Simulation summary

Compound & Space group & Functional & Calculated band gap [eV] \\
\hline
La3Zn2Si & P4/mmm & HSE & 0.00 \\
In$_{2}$AlP$_{3}$ & C222$_{1}$ & HSE12 & 2.47 \\